DFT results

Compound & Symmetry & System & Method & Remark & Result \\
\hline
AlN in the zinc blende structure with zinc occupying 12.5% of the cation sites and compensating vacancies at 4.17% of the nitrogen sites & - & stress-free, one quasi-random Al42Zn6N46 cell & HSE06 on r2SCAN+rVV10 geometries & not checked against measurements & highest filled level relative to the wurtzite phase's (aligned at the anions) 0.12 eV; lowest empty level relative to the wurtzite phase's (aligned at the anions) 0.11 eV \\
GaP & F-43m, no. 216 & ISF lying in the (111) plane, with 2×10²⁰ free holes per cm³ & HSE06 on r2SCAN geometries & not checked against measurements & fault energy 37.0 mJ/m² \\
Si(110) surface with all other surface sites capped by H & - & reaction Si3H8(g) → Si2H5* + SiH3* (dissociative adsorption) at two bonded surface atoms (bare Si and bare Si), 1.25 nm² cell & RPBE//r2SCAN+rVV10 & r2SCAN+rVV10 missed its lab check on barriers; a lower path may exist & activation barrier (from the adsorbed state) 0.47 eV; transition-state energy (relative to the separated reactants) 0.71 eV; reverse barrier 2.08 eV; overall barrier (largest rise from any state to a later one) 0.71 eV \\
dissociative electron capture by gaseous OsS2 to give OsS⁻ and atomic sulfur & - & - & r2SCAN-D4//ωB97X-D3(BJ) & not checked against measurements & thermochemical threshold energy at 0 K 2.95 eV \\
low-density non-crystalline InGaZnO4 (mass density 4.75 g/cm³) & - & O atom (bonded to 1 In, 1 Ga and 2 Zn; 3.60 Å from the defect) at interstitial H (charge +1; as a hydroxyl; nearest metals In at 2.5 Å, In at 2.6 Å, In at 2.7 Å, Zn at 2.9 Å and Ga at 3.2 Å) & r2SCAN & not checked against measurements; a learned potential made the glass; without the cell's charged background, about 0.2 eV higher per unit of positive charge; with the core hole its sign may differ & initial-state O 1s binding-energy shift (relative to its element's mean in the defect-free film) 0.59 eV; initial-state O 1s binding-energy shift (relative to the same atom without the defect) 0.06 eV \\
β-Si3N4 & P63/m, no. 176 & (C_Si + B_Si) complex, charge 0, spin 1/2, about C1 symmetry, nucleus: Si with 4 N at 1.72 to 1.73 Å, 1.72 Å from the atom with the most spin, the higher in isotropic coupling's size of 2 such & PBEsol on HSE06 geometries & the isotropic part lacks core polarization & isotropic ²⁹Si hyperfine coupling a 25.4 MHz; axial ²⁹Si hyperfine coupling b (A∥ = a + 2b) 0.70 MHz \\
amorphous Al2O3 surface bearing 7.2 OH groups per nm² & - & MoO2Cl2 adsorbed on a full inhibitor layer of 1,2,4-triazole (bound by triazole + OH* → C2H2N3* + H2O; 2.7 per nm²), less one molecule per cell,, 1.11 nm² cell & transition-state theory on ωB97M-V//r2SCAN+rVV10 & not checked against measurements; one patch of a glass that a learned potential made; the slab has a lower form; with estimated vibrations & Arrhenius activation energy of molecular desorption (400 °C) 1.42 eV; log10 of the rate constant of molecular desorption in s⁻¹ (250 °C) 3.3; log10 of the rate constant of molecular desorption in s⁻¹ (400 °C) 6.4; log10 of the rate constant of molecular desorption in s⁻¹ (550 °C) 8.3 \\
Ag_6 on clean TiC(100) & - & unreacted with the surface & r2SCAN+rVV10 & this method missed its lab check & energy of the heaped or upright form less the flat-lying form -0.23 eV \\
bare Cu(111) versus amorphous SiO2 with 4.1 OH per nm² & - & initial uptake of Hf(NO3)4 with no inhibitor, precursor at 10 Pa & transition-state theory on optB88-vdW//r2SCAN+rVV10 (no better than guessing on published processes) & r2SCAN+rVV10 missed its lab check on sticking probabilities; first steps on ideal surfaces, not a film's selectivity; one patch of a glass that a learned potential made; the limits are for a further step that takes 1 s or no time; the slab has a lower form; this approach missed its lab check on selectivity; uptake on Cu(111) may be too high & lower limit of log10 of the uptake rate on Cu(111) over that on SiO2 (150 °C) 0.0; upper limit of log10 of the uptake rate on Cu(111) over that on SiO2 (150 °C) 1.5 \\
non-crystalline In-Ga oxide of metal composition In:Ga = 1:2 & - & O atom (of a hydroxyl; neighbours In at 2.10 Å (which has 5 O), In at 2.15 Å (6 O); H at 0.979 Å; 0.98 Å from the defect) at interstitial H (charge -1; as a hydroxyl; nearest metals Ga at 2.5 Å, In at 2.6 Å, Ga at 2.7 Å, In at 2.7 Å and In at 3.5 Å) & HSE06 on r2SCAN geometries & such values missed their lab check; a learned potential made the glass; metals trap two of the electrons, and in HSE06 such forms are almost never as stable as charge +1; includes a lasting rearrangement of the glass & quadrupole coupling C_Q of ¹⁷O 6.79 MHz; field-gradient asymmetry η 0.55 \\
gaseous C2H3⁺ & - & cation of: vinyl radical & ωB97M-V//ωB97X-D3(BJ) & - & ground-state spin multiplicity 1 \\
cubic Y2O3 & Ia-3 & N on O's site, charge 0, spin 1/2, about C1 symmetry, nucleus: O with 4 Y at 2.26 to 2.32 Å, 2.94 Å from the atom with the most spin & r2SCAN on HSE06 geometries & - & quadrupole coupling eQVzz/h of ¹⁷O -0.96 MHz; net spin on the atom (in its Voronoi cell) 0.023 electrons \\
gas-phase reaction AsH2(NEtMe) → AsH2(NHMe) + C2H4 & - & - & r2SCAN-D4//PBE0-D3(BJ) & not checked against measurements & reaction enthalpy at 298 K 82.4 kJ/mol \\
perovskite SrTiO3 with 1 Hf for Ti in 4 formula units & - & (001) film clamped to the lattice of SrMoO3, space group P1, pseudocubic axes a ≤ b & LDA & the same calculation in r2SCAN+rVV10 missed its lab check; for one orientation of the dopants; the cell is polar, so this may be a frozen ferroelectric's response; r2SCAN+rVV10 missed a lab check of how strain shifts anatase's soft mode; omits the quantum motion that keeps real SrTiO3 non-polar & soft-mode frequency along a 89 cm-1; soft-mode frequency along b 29 cm-1; soft-mode frequency along c 207 cm-1; soft-mode share of the ionic permittivity along a 0.12; soft-mode share of the ionic permittivity along b 0.17; soft-mode share of the ionic permittivity along c 0.27 \\
the gas-phase reaction W(NtBu)2(NMe2)2 + SiH4 → W(NtBu)2H(NMe2) + SiH3(NMe2) & - & - & transition-state theory on ωB97M(2)//PBE0-D3(BJ) & not checked against measurements; a lower saddle may have been missed & log10 of the rate per molecule in s⁻¹ under 100 Pa of the co-reactant (200 °C) -4.4; log10 of the rate per molecule in s⁻¹ under 100 Pa of the co-reactant (300 °C) -3.4; log10 of the rate per molecule in s⁻¹ under 100 Pa of the co-reactant (400 °C) -2.7 \\
amorphous SiO2 surface bearing 4.1 OH groups per nm² & - & NH3 adsorbed on a full inhibitor layer of (dimethylamino)trimethylsilane (bound by SiMe3(NMe2) + H* → SiC3H9* + C2H7N; 2.8 per nm²), 1.45 nm² cell & transition-state theory on HSE06-D3(BJ)//r2SCAN+rVV10 & r2SCAN+rVV10 missed its lab check on layers' densities and losses; one patch of a glass that a learned potential made; the slab has a lower form & Arrhenius activation energy of molecular desorption (250 °C) 0.21 eV; log10 of the rate constant of molecular desorption in s⁻¹ (150 °C) 12.4; log10 of the rate constant of molecular desorption in s⁻¹ (250 °C) 12.9 \\
amorphous-phase MgAl2O4 & - & reaction Al-O + H2O → Al-OH + H-O of one molecule with one Al-O bond, at one 1.91 Å bond picked as typical, with the attacked Al bonded to 6 O, and the leaving O to 3 Al and 1 Mg at angles of 91°, 95° and 166° to the bond, with the molecule beside it, before it reacts & r2SCAN+rVV10 & a learned potential made the glass; other bonds change too & distance from the attacked Al to the leaving O 1.87 Å; distance from the attacked Al to the molecule's O 4.04 Å; distance from the molecule's O to the transferred H 1.01 Å; distance from the leaving O to the transferred H 3.55 Å \\
SiC & P63mc, no. 186 & 4H polytype, in shear on (11-22) along [11-2-3], other stresses relaxed & r2SCAN & - & volume change (at 35% shear strain) -10.6 % \\
InP & - & H_i, charge +1, C3v symmetry, atom: the defect's H, with 1 P and 1 In as neighbours & r2SCAN & further local modes may be missing & bond angle P-H-In 180 degrees \\
reaction cyclo[CH(SiCl)CHCHCHCH]* → cyclo[CH(Si)CHCHCHCH]* + Cl* on Si-terminated ZrSi2(021) (axes c < a < b) & - & - & RPBE//rev-vdW-DF2 & - & activation barrier from the adsorbed reactant 0.23 eV \\
Ge(111) surface with all other surface sites capped by H & - & reaction CH3* + H* → CH4(g) (recombinative desorption) at two neighbouring top atoms (Ge-CH3 and Ge-H), 1.25 nm² cell & transition-state theory on r2SCAN+rVV10 & this method missed its lab check on barriers & log10 of the rate constant of crossing the barrier in s⁻¹ (300 °C) -9.1; log10 of the rate constant of crossing the barrier in s⁻¹ (400 °C) -5.7; log10 of the rate constant of crossing the barrier in s⁻¹ (500 °C) -3.3 \\
H-free amorphous silicon oxycarbide with 9 at.% C (Si42C10O64 model) & - & reaction Si-C + NH3 → Si-NH2 + H-C of one molecule with one Si-C bond, at one 1.94 Å bond picked for a low transition state, with the attacked Si bonded to 3 O and 1 C, and the leaving C to 4 Si at angles of 106°, 110° and 114° to the bond, at the transition state & r2SCAN+rVV10 & the glass is a bond-switching model & imaginary wavenumber with the rest of the glass held still 321 cm-1; distance from the attacked Si to the leaving C 3.25 Å; distance from the attacked Si to the molecule's N 1.78 Å; distance from the molecule's N to the transferred H 1.17 Å; distance from the leaving C to the transferred H 1.58 Å \\
Se adatom on freestanding monolayer 1T-ZrSe2 & - & - & HSE06 & depends on the cell's size; not checked against measurements & formation energy when neutral (from solid Se) 0.68 eV; formation energy when neutral (Zr-rich) 3.03 eV; formation energy when neutral (Se-rich) 0.68 eV \\
the aqueous half-reaction [Cu(SO3)(H2O)3] + e⁻ ⇌ [Cu(SO3)(H2O)]⁻ + 2 H2O & - & ligand, in any protonation state: sulfite & PBE0-D3(BJ)/SMD//B3LYP-D4 with no outer waters and a literature proton hydration energy & the same calculation in ωB97M-V/SMD missed its lab check; the method's mean absolute error on like measurements is 0.38 V & standard reduction potential vs SHE 0.24 V \\
the gas-phase ion-pair formation e⁻ + SiH3(CF3) → SiH3⁺ + CF3⁻ + e⁻ & - & - & PBE0-D3(BJ)//ωB97X-D3(BJ) & not checked against measurements & thermochemical threshold energy at 0 K 10.13 eV \\
bare Mo(110) & - & reaction [C5H14NSi]* + Mo(NMe2)4 → NMe2* + [C5H14NSi]Mo(NMe2)3* (Mo(NMe2)4 = tetrakis(dimethylamido)molybdenum) at a full inhibitor layer of (dimethylamino)trimethylsilane (bound by SiMe3(NMe2) → SiC5H14N* + ½ H2; 2.0 per nm²), 1.54 nm² cell, gas at 10 Pa & transition-state theory on rev-vdW-DF2//r2SCAN+rVV10 & not checked against measurements; an unconfirmed saddle; with estimated vibrations & log10 of the rate constant of the reaction from the adsorbed state in s⁻¹ (250 °C) -8.7 \\
GaAs (F-43m) with Se replacing 3.12% of the As atoms (6.9×10²⁰ cm⁻³) & - & periodic array of neutral dopants, at the undoped r2SCAN lattice, no spin-orbit coupling & LAK on r2SCAN geometries & not checked against measurements & dopant scattering potential for electrons (rms matrix element times cell volume, between states 0.96 Å⁻¹ apart and 0.42 eV from the band edge) 68 eV Å³ \\
the reaction SiH3* → SiH2* + H* on Si-terminated IrSi(011) (axes b < a < c) & - & - & harmonic transition-state theory on optB88-vdW//rev-vdW-DF2 & the same calculation in rev-vdW-DF2 missed its lab check on barriers; the saddle is mainly another motion than the bond's breaking; further bonds break past the saddle & log10 of the forward rate constant in s⁻¹ (200 °C) 7.7; log10 of the forward rate constant in s⁻¹ (300 °C) 8.6; log10 of the forward rate constant in s⁻¹ (400 °C) 9.2; log10 of the backward rate constant in s⁻¹ (300 °C, per site at unit coverages) 6.4 \\
an isolated pair of neutral Y and Ba atoms & - & lowest electronic state found & scalar-relativistic r2SCAN & - & energy of the next electron configuration found above the lowest (1.3 Å apart) 0.27 eV; energy of the next electron configuration found above the lowest (1.4 Å apart) 0.42 eV; energy of the next electron configuration found above the lowest (1.5 Å apart) 0.15 eV; energy of the next electron configuration found above the lowest (1.6 Å apart) 0.13 eV; energy of the next electron configuration found above the lowest (1.8 Å apart) 0.39 eV; energy of the next electron configuration found above the lowest (2 Å apart) 0.52 eV \\
the gas-phase dissociative ionization e⁻ + PH2(OMe) → PH(OMe)⁺ + H + 2 e⁻ & - & - & B2GP-PLYP-D3(BJ)//ωB97X-D3(BJ) & not checked against measurements & thermochemical threshold energy at 0 K 11.03 eV \\
an adlayer of atomic N on Ni(111) & - & 0.85 nm² cell & RPBE//rev-vdW-DF2 & not checked against measurements & mean formation energy per adsorbate (1.2 per nm², against N2(g)) 0.20 eV; mean formation energy per adsorbate (4.7 per nm², against N2(g)) 0.23 eV; mean formation energy per adsorbate (7.1 per nm², against N2(g)) 0.36 eV; mean formation energy per adsorbate (18.9 per nm², against N2(g)) 1.83 eV \\
SiFI on Si-terminated tetragonal WSi2(112) & - & - & r2SCAN+rVV10//rev-vdW-DF2 & the same calculation in rev-vdW-DF2 missed its lab check & formation energy (against HF(g), SiH4(g), HI(g) and H2(g)) -2.88 eV \\